Calculated properties

RPBE//rev-vdW-DF2 run on HCOOH* decomposition to HCOO* and H* on the (111) face of iridium carrying 3.1 acetylacetonate groups per square nanometer, 1.61 nm² cell, acac: acetylacetonate (remark: the layer has a lower arrangement that the search missed; counts from the reactant's rearranged layer; the top may be too high, as its layer is in a higher form than the reactant's; the search may have missed a lower arrangement of the layer; it binds differently on the clean surface; the clean surface's cell may differ in width) finished: ΔΔE_TS (covered − clean, each vs. gas phase) = 1.34 eV
RPBE//rev-vdW-DF2 run on the reaction (CH3)3CNH2* → CH3C(CH2)(CH3)NH2* + H* on Ru(0001) precovered with 1.3 dmpd per nm², 1.59 nm² cell, dmpd: 2,4-dimethylpentadienyl (remark: the clean surface's cell may differ in width) finished: ΔΔE_TS (covered − clean, each vs. gas phase) = 0.37 eV
r2SCAN+rVV10//rev-vdW-DF2 run on transfer of an H atom from adsorbed Mo((CH3)3CN)2(N(CH3)2)2 to the Mo(321) surface, giving Mo(CH3C(CH2)(CH3)N)((CH3)3CN)(N(CH3)2)2* + H*, with 16.2 B atoms per nm² already adsorbed, slab cell with a surface area of 1.67 nm² (remark: the same calculation in rev-vdW-DF2 missed its lab check on clean surfaces' barriers; the barrier may be far too high, as the path may not begin at the reactant's lowest pose; the clean surface was searched harder than the layer) finished: ΔΔE_TS (covered − clean, each vs. gas phase) = 1.75 eV
r2SCAN+rVV10//rev-vdW-DF2 run on the reaction Rh(acac)(CO)2* → Rh(acac)(CO)* + CO* on Rh(211) precovered with 11.2 B per nm², 1.78 nm² cell, acac: acetylacetonate (remark: the same calculation in rev-vdW-DF2 missed its lab check on clean surfaces' barriers; the surface itself rearranges; the slab's lower magnetic state isn't used; it binds differently on the clean surface) finished: ΔΔE_TS (covered − clean, each vs. gas phase) = 0.95 eV